Simulation summary

At the ωB97M-V/SMD//B3LYP-D4 with 12 explicit outer waters plus a DLPNO-CCSD(T) correction found without them level, the reaction [AsO$_2$(OH)$_2$]⁻ + C$_2$H$_4$O$_2$ ⇌ [AsO$_2$(C$_2$H$_3$O$_2$)(OH)]⁻ + H$_2$O in aqueous solution (ligand, in any protonation state: acetate) (remark: not checked against measurements, and ωB97M-V/SMD's mean absolute error on binding constants is 1.8 log units; a species may have a lower form) shows a log10 equilibrium constant (25 °C) of -3.8. At the ωB97M-V/C-PCM//B3LYP-D4 with no outer waters level, the ligand-exchange equilibrium [Ge(OH)$_4$] + H$_4$SiO$_4$ ⇌ [Ge(H$_3$SiO$_4$)(OH)$_3$] + H$_2$O in water (ligand, in any protonation state: silicate) (remark: not checked against measurements, and ωB97M-V/SMD's mean absolute error on binding constants is 8.1 log units) shows a log10 equilibrium constant (25 °C) of -0.3. According to ωB97M-V/C-PCM//B3LYP-D4 with no outer waters, the formation of [MoO$_2$(PO$_4$)(OH)(H$_2$O)]²⁻ from [MoO$_4$]²⁻ and H$_3$PO$_4$ in aqueous solution (ligand, in any protonation state: phosphate) (remark: not checked against measurements, and ωB97M-V/SMD's mean absolute error on binding constants is 8.1 log units) has a log10 equilibrium constant (25 °C) of 10.5. At the LC-ωPBE-D3(BJ)/SMD//B3LYP-D4 with no outer waters level, the reaction [NbO(OH)3(H2O)2] + C4H6O6 ⇌ [Nb(C4H4O6)(OH)3(H2O)] + 2 H2O in aqueous solution (ligand, in any protonation state: L-tartrate) (remark: not checked against measurements, and ωB97M-V/SMD's mean absolute error on binding constants is 8.1 log units) shows a log10 equilibrium constant (25 °C) of 7.5.